Calculated properties

compound	symmetry	functional	average bond length from B to its 4 closest atoms [Å]
GaBP$_{2}$	Cmmm	r²SCAN	2.017
GaIn$_{2}$B$_{7}$N$_{10}$	P1	r²SCAN	1.634
Ga$_{7}$BIn$_{4}$P$_{8}$As$_{4}$	Fmm2	r²SCAN	2.113